Calculated properties

With DD-PBE0 on HSE06 geometries, we obtain for Na on the Al site in sapphire (alumina) (charge +1, spin 3/2, about C3 symmetry, nucleus: O with 4 Al at 1.84 to 2.04 Å, 2.77 Å from the atom with the most spin, mean of 3 alike) (remark: the ground state is unsure) a ¹⁷O Fermi contact term of -1.15 MHz, a uniaxial hyperfine constant b of the oxygen-17 nucleus (A∥ = a + 2b) of -1.09 MHz, an oxygen-17 quadrupole coupling constant (QCC) of 1.62 MHz and a Voronoi spin population of the atom of 0.018 electrons.

With r2SCAN on HSE06 geometries, we obtain for W on the Hf site complexed with Sr on the Hf site in monoclinic hafnium oxide (charge -1, spin 1/2, about C1 symmetry, nucleus: O with 1 W at 1.95 Å and 2 Hf at 2.14 to 2.16 Å, 1.95 Å from the atom with the most spin) (remark: in a test radical the isotropic part was over 25% off the all-electron value) a ¹⁷O Fermi contact term of -1.57 MHz and a uniaxial hyperfine constant b of the oxygen-17 nucleus (A∥ = a + 2b) of -5.34 MHz.